{"compound": "TaCrN2", "space_group": "P3m1", "method": "DFT (PBE)", "density of states within about 0.2 eV of the Fermi level [states/eV per atom]": 0.471, "mean Fermi velocity [10⁵ m/s]": 3.655, "spin polarisation near the Fermi level [%]": -0.74, "largest spin moment on one atom [μB]": 1.645}